Simulation summary

RuMoNb4 in P4/mmm / r²SCAN / interband ε2 at 0.5 eV: 90 / interband ε2 at 0.75 eV: 58 / interband ε2 at 1 eV: 48 / interband ε2 at 1.25 eV: 40 / interband ε2 at 1.5 eV: 35 / interband ε2 at 2 eV: 33
GaAgY2 in Fm-3m / r²SCAN / interband ε2 at 0.5 eV: 24 / interband ε2 at 0.75 eV: 47 / interband ε2 at 1 eV: 22 / interband ε2 at 1.25 eV: 20 / interband ε2 at 1.5 eV: 24 / interband ε2 at 2 eV: 15
TaSe4 in P4/mcc / r²SCAN / interband ε2 at 3 eV: 12 / interband ε2 at 5 eV: 9.7
IrRh5Mg6 in Immm / r²SCAN / interband ε2 at 0.5 eV: 42 / interband ε2 at 0.75 eV: 20 / interband ε2 at 1 eV: 10 / interband ε2 at 1.25 eV: 7.6 / interband ε2 at 1.5 eV: 7.9 / interband ε2 at 2 eV: 9.0
Pd7Ca3As4 in C2/m / r²SCAN / interband ε2 at 0.5 eV: 64 / interband ε2 at 0.75 eV: 40 / interband ε2 at 1 eV: 28 / interband ε2 at 1.25 eV: 20 / interband ε2 at 1.5 eV: 15 / interband ε2 at 2 eV: 14
SnTa2 in I4/mmm / r²SCAN / interband ε2 at 0.5 eV: 7.1 / interband ε2 at 0.75 eV: 32 / interband ε2 at 1 eV: 31 / interband ε2 at 1.25 eV: 33 / interband ε2 at 1.5 eV: 25 / interband ε2 at 2 eV: 23
K5C3N6 in Im-3m / r²SCAN / interband ε2 at 0.5 eV: 0.12 / interband ε2 at 0.75 eV: 0.00 / interband ε2 at 1 eV: 0.00 / interband ε2 at 1.25 eV: 0.00 / interband ε2 at 1.5 eV: 0.00 / interband ε2 at 2 eV: 0.00
Mo6NbHf in Amm2 / r²SCAN / interband ε2 at 3 eV: 20 / interband ε2 at 5 eV: 15